Simulation summary

| formula | symmetry | case | theory | remark | result |
|---|---|---|---|---|---|
| InGa<sub>3</sub>S<sub>4</sub> | P3m1 | Br<sub>S</sub> defect (site 3 of 4), 1 of 16 replaced | r²SCAN+D3(BJ) | - | substitutional energy 0.99 eV |
| NiCuAl | P3m1 | - | PET-OMat-S (machine-learned potential) | - | bulk modulus 134 GPa |
| (010) Ag<sub>2</sub>PdO<sub>2</sub> surface | Immm | 4.6 Å thick film | r2SCAN | - | specific surface energy 0.94 J m-2 |
| 9R-ZnS | - | v<sub>Zn</sub>[0] defect (site 1 of 3), 24-site supercell, μ_S at the S-rich limit | PBE | - | E<sub>f</sub> 2.42 eV |
| Ta<sub>3</sub>CrTe<sub>8</sub> | - | ultrathin sheet | PBE | not the ground state | net spin moment 0.22 μB per atom |
| Mo<sub>2</sub>SSe<sub>3</sub> | P2/m | ultrathin sheet, N = 3 layers | PBE | doubtful | electron affinity χ 3.88 eV |
| CO<sub>2</sub> | Ima2 | P<sub>O</sub> defect (site 2 of 3), 12.5% P substitution | PBEsol | - | total spin moment m<sub>s</sub> of the cell 1 Bohr magnetons; maximum atom-resolved spin moment 0.411 Bohr magnetons |
| (11-20) PbSnSTe surface | R3m | 8.6 Å thick film | SCAN | doubtful: it includes the strain energy of another functional's geometry | specific surface energy 0.21 J m-2 |
| Ga<sub>7</sub>P<sub>4</sub>Sb<sub>3</sub> | P1 | Sn<sub>Sb</sub> defect (site 3 of 3), 1 of 6 replaced | r2SCAN | - | calculated HOMO-LUMO energy gap ΔE<sub>HL</sub> 0.000 eV |
| GeSb<sub>2</sub>Se<sub>2</sub>Te<sub>2</sub> | R3m | ultrathin sheet, 1 ML | vdW-DF-cx | doubtful | ionisation energy 5.14 eV |
| SnAsSe<sub>3</sub> | - | ultrathin sheet | HSE06 | - | electron affinity χ 4.26 eV |
| Al<sub>3</sub>NP<sub>2</sub> | Pm | - | PBE0 | - | calculated bandgap energy 2.02 eV |
| Ga<sub>4</sub>N<sub>3</sub>P | P3m1 | Cd<sub>Ga</sub> defect (site 2 of 4), 1 of 16 replaced | r²SCAN+rVV10 | doubtful: it includes the strain energy of another functional's geometry | substitutional energy 1.08 eV |
| (110) Ni<sub>2</sub>AuSn surface | Fm-3m | 6.6 Å thick film | PBE | - | specific surface energy 1.03 J m-2 |
| In<sub>3</sub>AlGa<sub>2</sub>N<sub>6</sub> | P31m | - | PBE+D3(BJ) | - | calculated max. energy gap near E<sub>F</sub> 0.705 eV; calculated HOMO-LUMO energy gap ΔE<sub>HL</sub> 0.705 eV |
| MgLaGa | P31m | neutral Ga vacancy (next to 6 La and 3 Mg), 27-atom cell | vdW-DF2 | - | density of states N(E) averaged over approximately E<sub>F</sub> ± 0.4 eV 0.663 states/eV per atom |